[DFT (r2SCAN)] Rb2NbSeI2Br3 in Fmm2: mass per unit volume = 4.234 g cm⁻³, avg. NN distance r_NN = 2.879 Å, lattice parameter a = 10.78 Å, unit-cell parameter b = 11.07 Å, c = 11.00 Å, average I-site bond length (first coordination sphere) = 2.834 Å
[DFT-PBEsol] ordered Ba3Mo0.5W0.5O6 in R-3, #148: static relative permittivity = 18.6
[DFT (r2SCAN)] TlPbCsCl6 in P312, #149, +2% biaxial strain in the (11-20) plane: average electronic part of the relative permittivity = 2.814, long-wavelength refractive index n_∞ averaged over polarisation directions = 1.677
[PET-OMAD-S+D3(BJ) (machine-learned potential)] beta-diarsenic tritelluride in R-3m, #166: wavenumber of the lowest-lying optical phonon at the Brillouin zone centre (negative if imaginary) = 70.16 cm-1